DFT-r2SCAN gives PbTeF6 [Fdd2] a net magnetic moment μ of 0.00 μ_B/atom. DFT-r2SCAN predicts that Ca5Zn4Ga [P4/mmm] has a net magnetic moment μ of 0.00 μ_B/atom. DFT-r2SCAN gives scandium monoxide [Fm-3m] a net magnetic moment μ of 0.00 μ_B/atom. r2SCAN+rVV10 predicts that LuScSb [P4/nmm] (remark: the magnetic order is undecided) has a net magnetic moment μ of 0.13 μ_B/atom. DFT-r2SCAN predicts that arsenic(III) telluride [P2_1/c] has a net magnetic moment μ of 0.00 μ_B/atom. DFT-r2SCAN gives CuAuAl4 [I4_1/amd] a net magnetic moment μ of 0.00 μ_B/atom. r2SCAN+rVV10 predicts that barium squarate [I4/mcm] has a net magnetic moment μ of 0.00 μ_B/atom. r2SCAN+rVV10 gives MgAlGe [P4/nmm] a net magnetic moment μ of 0.00 μ_B/atom. DFT-r2SCAN predicts that Na2SrGeO4 [Cmc2_1] has a net magnetic moment μ of 0.00 μ_B/atom. r2SCAN+rVV10 gives zirconium molybdate [C2/m] a net magnetic moment μ of 0.00 μ_B/atom. DFT-r2SCAN gives NbRuOsGa [F-43m] a net magnetic moment μ of 0.00 μ_B/atom. DFT-PBE predicts that Nb2HTe4 [R3m] has a net magnetic moment μ of 0.00 μ_B/atom.